Simulation summary

* Zn2GeTe4 [I-42m]: r2SCAN+rVV10 in-plane (ab) hole effective mass 0.58 m_0, effective hole mass along the crystallographic c axis 0.57 m_0
* ScIn2VO6 [R3]: r2SCAN+U formation enthalpy -2.5 eV atom⁻¹